First-principles data

Ta3MoSi2 (Fmm2) / PBEsol / lowest q = 0 optical phonon frequency ν_opt (minus sign if imaginary): 116.0 cm-1 / electron-phonon coupling parameter: 0.629 / electron mean free path λ (300 K): 2.683 nm
3R graphite (C) / rev-vdW-DF2 (remark: doubtful: the k-mesh, or the interpolation on it, may be too coarse; without LO-TO splitting) / highest optical phonon frequency at Γ: 1562 cm-1; vs lab value: C (diamond, Fd-3m): highest zone-centre phonon 1331 cm⁻¹ (Raman)
Hf3S (R-3c), in the unit cell of Ti3S / HSE06 / lowest q = 0 optical phonon frequency ν_opt (minus sign if imaginary): 38.93 cm-1
Ag3CuIn2 (Pm), +0.75% shear strain between [001] and [010] / PET-OMat-S (machine-learned potential) (remark: without LO-TO splitting) / highest optical phonon frequency at Γ: 162 cm-1
Ge8SiC (Imm2), -1.2% biaxial strain in the (001) plane / PET-OMAD-S (machine-learned potential) / volume per atom: 19.7 Å³/atom
ZrSn2N4 (R3m) / r2SCAN / calculated direct band gap: 1.382 eV
NbSi (Cmcm) / LDA / volume per atom: 14.8 Å³/atom
CaBePH (P3m1) / r2SCAN / lowest q = 0 optical phonon frequency ν_opt (minus sign if imaginary): 221.4 cm-1
InScO3 (Imma) / PBEsol / bulk modulus K: 165 GPa
Nb4ZnGeC2 (P-6m2), in the unit cell of Nb4AlGeC2 / r2SCAN / basal-plane ρ_e-ph at 300 K: 66.50 uOhm cm / phonon contribution to the c-axis resistivity at 300 K: 127.9 uOhm cm / electron-phonon coupling parameter: 0.827 / electron mean free path λ (300 K): 2.962 nm
WHfO4 (Imm2) / PBEsol / calculated energy band gap: 0.00 eV
Ca2SrCl6 (P-62m) / vdW-DF2 / formation energy: -2.72 eV per atom
Pd3Rh (Pm-3m) / PBEsol (remark: without LO-TO splitting) / highest optical phonon frequency at Γ: 234 cm-1
Rb4ClBr3 (Pm-3m), [110] axis strained uniaxially by +1.2% / PET-MAD-S 1.6+D3(BJ) (machine-learned potential) / volume per atom: 39.5 Å³/atom
LaNiAl4Ge2 (R-3m), under biaxial strain of +1% in the (0001) plane / MACE-MPA-0 (machine-learned potential) (remark: without LO-TO splitting) / highest optical phonon frequency at Γ: 287 cm-1
AlTlBi2 (I-42d) / SevenNet-0 (machine-learned potential) / G_H: 8.30 GPa / aggregate Young's modulus Y (VRH): 22.75 GPa / C11: 36.36 GPa / C12: 22.41 GPa / C13: 27.21 GPa / C33: 40.40 GPa